First-principles data

crystal	symmetry	case	theory	remark	result
reaction cod* → cyclo[CCH2CH2CHCHCH2CH2CH]* + H* on Ru(0001)	-	cod: 1,5-cyclooctadiene	optB88-vdW//rev-vdW-DF2	not checked against measurements	energy of reaction with all species adsorbed separately -0.38 eV
SiC	F-43m	Al on C's site at the intrinsic stacking fault on (111), charge -1, relative to its site in the bulk on the polar fault's lower-energy side	r²SCAN (VASP)	not checked against measurements; uncertain by about 0.01 eV from the potential step across the fault	E<sub>site</sub> (hexagonal stacking, 0.3 Å from the fault midplane toward the anion face) 0.128 eV; site energy ΔE in a hexagonal (h) stacking environment, 2.2 Å from the centre of the planar defect towards the cation-terminated face 0.292 eV; E<sub>site</sub> (cubic stacking, 2.8 Å from the fault midplane toward the anion face) 0.000 eV; relative energy of the site with local cubic stacking 4.7 Å from the fault midplane on the cation-face side 0.316 eV; relative energy of the site with local cubic stacking 12.3 Å from the fault midplane on the cation-face side 0.245 eV
gas-phase dissociation SeH(iPr) → Se(iPr) + H	-	-	CCSD(T)//ωB97X-D3(BJ)	not checked against measurements	BDE(0 K) 3.22 eV
Hf<sub>0.5</sub>Zr<sub>0.5</sub>O<sub>2</sub> (polar orthorhombic Pca2₁) doped with Sc on 6.25% of the cation sublattice and charge-balanced by vacancies on 1.56% of O sites	-	(001)-oriented film, ε = +3% (biaxial), one Hf<sub>15</sub>Zr<sub>15</sub>Sc<sub>2</sub>O<sub>63</sub> special quasirandom structure, monodomain, x1 along the long cell axis, x3 along P referenced to fluorite	DFT (PBEsol)	not checked against measurements	piezoelectric coefficient e<sub>33</sub> -2.27 C/m2; piezoelectric coefficient e<sub>31</sub> -3.55 C/m2; piezoelectric coefficient e<sub>32</sub> -2.13 C/m2; piezoelectric coefficient e<sub>15</sub> -0.72 C/m2; piezoelectric coefficient e<sub>24</sub> 0.36 C/m2
N dangling bond (backed by two Si) near the interface of Si<sub>2</sub>N<sub>2</sub>O on Si(001)	-	0.9 Å into the amorphous Si2N2O from interface 1, total charge -1, reaction: N-H + H in a bond of the channel → bare N + H2	HISS + transition-state theory with a kT/h prefactor	one path at one site in one model; the bonds that change differ from those named; not checked against measurements	order of magnitude, log10(k/s⁻¹), of the forward rate with zero-point vibrational energy correction at 125 °C -6.5; order of magnitude, log10(k/s⁻¹), of the forward rate with zero-point vibrational energy correction at 400 °C 1.6; log10 of the reverse-reaction rate per second with zero-point vibrational energy correction, 125 °C 1.6; log10 of the reverse-reaction rate per second with zero-point vibrational energy correction, 400 °C 6.4
InGaZnO<sub>4</sub> (amorphous, quench rate = 3 K/ps)	-	O atom (bonded to 2 Ga and 1 Zn; 3.75 Å from the defect) at interstitial H (charge -1; as a hydroxyl; nearest metals Ga at 2.3 Å, Ga at 2.5 Å, In at 2.7 Å, In at 2.9 Å and Ga at 2.9 Å)	r2SCAN meta-GGA	not checked against measurements; a learned potential made the glass; it may ionize in a larger cell; metals trap two of the electrons, and in HSE06 such forms are almost never as stable as charge +1; includes a lasting rearrangement of the glass; without the cell's charged background, about 0.2 eV higher per unit of positive charge; with the core hole its sign may differ	O 1s binding energy shift in the initial-state approximation, relative to the O mean in the pristine film 0.35 eV; initial-state ΔBE(O 1s) vs. the same atom without the defect 0.04 eV
lone Cu adatom at a step of Rh(100) whose edge runs along a close-packed row	-	-	transition-state theory on PBEsol	the same calculation in r2SCAN+rVV10 missed its lab check on barriers	Γ<sub>hop</sub> per path for step descent at 25 °C 0.00041 s⁻¹; Γ<sub>hop</sub> per path for step descent at 100 °C 0.66 s⁻¹; Γ<sub>hop</sub> per path for step descent at 250 °C 3000 s⁻¹; Γ<sub>hop</sub> per path for step descent at 400 °C 320000 s⁻¹
baddeleyite-type hafnium(IV) oxide	-	substitutional ruthenium on the hafnium site, M<sub>tot</sub> = 2 μ_B at q = 0, M<sub>tot</sub> = 1 μ_B at q = -1	HISS	such values missed their lab check	FWHM at 0 K of the luminescence from electron capture by a centre of charge 0 0.56 eV
GaN (P63mc) with Mg on 2.08% of the Ga sites (9.2×10²⁰ cm⁻³)	-	periodic array of neutral dopants, at the undoped r2SCAN lattice	r2SCAN meta-GGA	not checked against measurements	Δ(E<sub>V</sub> − E<sub>F</sub>) due to SOC for the undoped host with rigid bands at the same hole concentration p 0.002 eV
otherwise H-covered AlN(0001)	-	reaction Cl* → Cl(g) (desorption of a radical) at a surface Al atom, H on three top atoms in four, a neighbouring Al bears H, 1.00 nm² cell	HSE06-D3(BJ)//r²SCAN+rVV10	not checked against measurements	desorption energy 5.37 eV
the gas-phase dissociative electron attachment e⁻ + WO2I2 → WOI2 + O⁻	-	-	CCSD(T)//ωB97X-D3(BJ)	not checked against measurements; some of this molecule's thresholds have a large triples correction	thermodynamic threshold (T = 0 K) 5.63 eV
Ca-Ta co-doped wurtzite GaN with 16.7% Ca and 8.33% Ta on the cation sites	-	cell and ions relaxed to zero stress, one Ga<sub>36</sub>Ca<sub>8</sub>Ta<sub>4</sub>N<sub>48</sub> SQS cell, single ferroelectric domain	r2SCAN meta-GGA	the same calculation in r2SCAN+rVV10 missed its lab check	piezoelectric coefficient d<sub>33</sub> 6.1 pm/V; piezoelectric coefficient d<sub>31</sub> -2.8 pm/V; piezoelectric coefficient d<sub>15</sub> -4.3 pm/V; clamped-film piezoelectric coefficient d33,f along c 3.81 pm/V
water molecule taken up intact or as two OH groups by an amorphous oxide of indium, gallium and zinc in the atomic ratio 1:3:6	-	at a site beside a void where it rests at charge 0 as two hydroxyls, with O bonded to Zn at 1.96 Å, Zn at 2.01 Å, Zn at 2.08 Å, and O bonded to Zn at 1.96 Å, Zn at 1.97 Å, Fermi level at the conduction band minimum, against water vapour	DD-PBE0	a learned potential made the glass; not checked against measurements, and a related check on crystals missed; without dispersion; one site in one model	defect formation energy, q = 0 -1.28 eV
thermal ALD of Mo on Mo(110) from MoCl5, then HI, then H2	-	doses: 10 Pa for 2 s then 100 Pa for 10 s then 100 Pa for 10 s, with 5 s purges	a mean-field microkinetic model on rev-vdW-DF2 (worse than guessing on published processes)	this model missed its lab check; rests on which adsorbates are assumed to crowd each other; the precursor may go on decomposing, so the real window may end far lower; the film may be impure; by-products leave only because the model's crowding weakens their binding	low-temperature edge of the ALD window for temperatures scanned from 50 to 400 °C 275 °C; ALD window upper limit (scan range 50–400 °C) 400 °C
fluorite-type gold dialuminide	-	-	r²SCAN + spin-orbit coupling	not checked against measurements	ρ₀ × λ, isotropic constant electron mean free path 11.2 ×10⁻¹⁶ Ω m²
ZrO<sub>2</sub> (polar orthorhombic Pca2₁) doped with Mg on 3.12% of the cation sublattice and charge-balanced by vacancies on 1.56% of O sites	-	-1% biaxially strained (001) film, disorder represented by a single Zr<sub>31</sub>MgO<sub>63</sub> SQS, concerted polarization flip along the tetragonal pathway	r2SCAN meta-GGA	the same calculation in r2SCAN+rVV10 missed its lab check; real films switch at far lower fields	homogeneous-switching coercive field from the path's steepest slope, forward 8.5 MV/cm; theoretical intrinsic coercivity from the steepest slope of the polarization-reversal path, backward 7.2 MV/cm
gaseous Mo(MeCp)(CO)2(NO)⁻	-	doublet, anion of: dicarbonyl(methylcyclopentadienyl)(nitrosyl)molybdenum	ωB97X-D3(BJ)	-	ZPE 3.690 eV
boron monoarsenide	F-43m	(111) coherent twin boundary, rotational twin, free-electron concentration 10×10²⁰ cm⁻³	r2SCAN meta-GGA	-	normal displacement across the fault (positive for expansion) 0.00 angstrom
gaseous Ta(NH2)	-	name: amidotantalum	ωB97M-V//ωB97X-D3(BJ)	the singlet is spin-contaminated, so the true gap is probably about twice this	E<sub>el</sub>(S = 0) − E<sub>el</sub>(S = 1) 0.32 eV
PtSi	Pnma	off-center F on Pt's site	DFT (PBEsol)	the crystal distorts easily, so it may depend on the cell	Ω<sub>rel</sub> (supercell size: 192 sites) 0.4 Å3; shortest defect–Si distance 1.82 angstrom; displacement of the F defect atom from its site center 1.08 angstrom; Bader charge of the F defect atom -0.97 e
amorphous sp²-bonded BN	-	one Cl2 molecule, at one cell's lowest site, centred 3.04 Å from the nearest atom of the undisturbed glass, closest contact Cl to B 3.05 Å	r²SCAN+rVV10	not checked against measurements; the glass is a bond-switching model; for the intact gas, which may also react with the glass	binding energy of the dissolved species in the host (free gas as zero, negative if bound) -0.62 eV; zero-point energy (ZPE) contribution to the energy of solution 0.03 eV
amorphous indium gallium oxide with an atomic In:Ga ratio of 1:1	-	O atom (bonded to 3 Ga at 1.83 to 2.14 Å), defect-free, melt-quenched sample 4	r²SCAN with semicore states	such values missed their lab check; a learned potential made the glass	¹⁷O NMR quadrupolar coupling parameter C_Q 6.28 MHz
the reaction Ir(acac)2* → Ir(CH3C(O)CHC(CH2)O)(acac)* + H* on Si-terminated IrSi(011) (axes b < a < c)	-	acac: acetylacetonate	RPBE//rev-vdW-DF2	this method puts whole depositions too far uphill	energy of reaction with all species adsorbed separately 0.50 eV
gas-phase reaction Mo(CH2CHCH2)Cp(CO)2 → MoCp(CO)2 + CH2CHCH2	-	-	CCSD(T)//PBE0-D3(BJ)	not checked against measurements; a ground state's spin is unsure; the program warned about an electronic state	molar enthalpy of reaction at 298 K 353.6 kJ/mol
hydroxylated α-Al<sub>2</sub>O<sub>3</sub>(0001) surface with 15.3 bridging OH groups per nm²	-	band of the antisymmetric N-C stretch of CH3 bonded to N (mixed with the bend of OH bonded to two Al; rock of CH3 bonded to N; one mode per cell) at the reacting site after the step O-H* + SiMe2(NMe2)2 → O-SiMe2(NMe2)* + HNMe2, 1.4 nm² supercell	DFT (PBEsol)	not checked against measurements; the product may have lower forms	integrated IR absorption intensity per cell, polarised along the surface normal 1.2 km/mol
the aqueous equilibrium [CeF3(H2O)3] + F⁻ ⇌ [CeF4(H2O)2]⁻ + H2O	-	-	r²SCAN-D4/SMD//B3LYP-D4 with no outer waters	the same calculation in ωB97M-V/SMD missed its lab check; the method's mean absolute error on like measurements is 8.8 log units; Ce's f orbital was held fixed, which can move it by several kJ/mol	log10 of the complex formation constant at 25 °C 12.4
antipolar orthorhombic (Pbca) ZrO<sub>2</sub> doped with 6.25 cat.% Gd, charge-compensated by oxygen vacancies on 1.56% of the O sites	-	stress-free, Zr<sub>30</sub>Gd<sub>2</sub>O<sub>63</sub> SQS supercell, one configuration	r2SCAN meta-GGA	not checked against measurements	energy relative to the polar orthorhombic Pca2_1 phase -4.0 meV per formula unit
Cl substituting for Si at the Σ3 (112)[1-10] symmetric tilt grain boundary in fluorite CoSi2	-	solute coverage 0.96 atoms/nm²	r2SCAN meta-GGA	not checked against measurements	segregation energy relative to the equivalent site in bulk CoSi<sub>2</sub> (negative if bound), most stable site -1.17 eV
a-Si<sub>3</sub>N<sub>4</sub> (4.3 NH<sub>2</sub>/nm², 4.3 NH/nm²) vs. a-SiO<sub>2</sub> (4.1 OH/nm²)	-	initial uptake of HfCl4 after the inhibitor acetylacetone (enol) (100 Pa; a layer with a one-molecule gap in each cell wherever it stays), partial pressure of the precursor: 10 Pa	transition-state theory on rev-vdW-DF2//r²SCAN+rVV10 (no better than guessing on published processes)	this method missed its lab check on sticking probabilities; first steps on ideal surfaces, not a film's selectivity; one patch of a glass that a learned potential made; the slab has a lower form; this approach missed its lab check on selectivity; uptake on Si3N4 may be too high	log10 of the Si<sub>3</sub>N<sub>4</sub>/SiO<sub>2</sub> uptake rate ratio at 150 °C 0.1; log10 of the Si<sub>3</sub>N<sub>4</sub>/SiO<sub>2</sub> uptake rate ratio at 250 °C 0.4; log10 of the Si<sub>3</sub>N<sub>4</sub>/SiO<sub>2</sub> uptake rate ratio at 350 °C 1.0
dimolybdenum nitride	I4<sub>1</sub>/amd	substitutional ruthenium on the molybdenum site	r2SCAN meta-GGA	not checked against measurements; the host's order may not be its lowest; the perfect host can distort, which makes this less sure; may not be converged with the cell's size	Ru impurity formation energy, referenced to bulk Ru and bulk Mo 0.56 eV
gaseous AlCl2(NHtBu)	-	name: (tert-butylamido)dichloroaluminium	PBE0-D3(BJ)//ωB97X-D3(BJ)	not checked against measurements	adiabatic ionization energy 8.45 eV; AEA 0.80 eV; anion vertical electron detachment energy (VEDE) 2.07 eV
*Ta(CH<sub>3</sub>O)<sub>2</sub> → *Ta(CH<sub>3</sub>O) + *CH<sub>3</sub>O on the Si-terminated (10-12) facet of TaSi<sub>2</sub>	-	-	r²SCAN+rVV10//rev-vdW-DF2	this method puts whole depositions too far uphill	energy of reaction with all species adsorbed separately -0.22 eV